{"formula": "amorphous InGaZnO4 of low density (5.53 g/cm³)", "xc": "TASK", "remark": "a learned potential made the glass; this method's gaps are too narrow, to judge by measurements; larger cells give narrower gaps", "calculated gap measured between the tail states [eV]": 2.37}
{"formula": "a-In–Ga–Zn–O with cation ratio In:Ga:Zn = 5:1:3", "case": "O atom (bonded to 2 Ga and 1 Zn; 2.69 Å from the defect) at interstitial H (charge -1; as H on metal; nearest metals In at 1.8 Å, Ga at 2.0 Å, Ga at 2.6 Å, Zn at 2.8 Å and In at 3.4 Å)", "xc": "HSE06 on r²SCAN geometries", "remark": "such values missed their lab check; a learned potential made the glass; usually not the lowest form at this charge", "oxygen-17 quadrupolar coupling C_Q [MHz]": 4.85}
{"formula": "alpha-Al2O3", "sg": "R-3c, rhombohedral", "case": "Cu incorporated on the Al sublattice", "xc": "DFT-HSE06", "remark": "this method missed its lab check", "maximum stable charge state [e]": 1, "lowest thermodynamically stable charge state [e]": -2}
{"formula": "gaseous WO2Et", "case": "name: ethyldioxotungsten", "xc": "ωB97M-V//ωB97X-D3(BJ)", "remark": "not checked against measurements", "adiabatic ionization potential [eV]": 8.33}
{"formula": "the hcp Ru(0001) / CsCl-type RhAl(110) junction", "case": "listed from the bottom up, matched at 15:8 surface cells, strained by up to 1.9%, close-packed rows parallel", "xc": "RPBE", "remark": "the same calculation in r2SCAN missed its lab check; an idealized interface", "work of adhesion between lower Ru and upper RhAl [J/m²]": 3.32}
{"formula": "Mo", "sg": "Im-3m, cubic", "case": "Cr_Mo at the unstable stacking fault along the 1/2[1-11] slip path on (110)", "xc": "DFT-r2SCAN", "μ(Cr) at the nearest site to the fault plane [μB]": 2.34, "magnetic moment of the chromium atom at a site remote from the fault plane [μB]": 0.68}
{"formula": "Al7BN8", "sg": "Cm, monoclinic", "case": "P incorporated on the B sublattice, an ordered alloy", "xc": "r²SCAN with HSE06 band edges", "remark": "a further charge may be stable", "maximum stable charge state [e]": 2, "lowest thermodynamically stable charge state [e]": -2}
{"formula": "the gas-phase dissociative ionization e⁻ + MoOCl(NEt2) → MoOCl⁺ + NEt2 + 2 e⁻", "xc": "r²SCAN-D4//ωB97X-D3(BJ)", "remark": "not checked against measurements; a ground state's spin is unsure", "thermodynamic threshold (T = 0 K) [eV]": 11.64}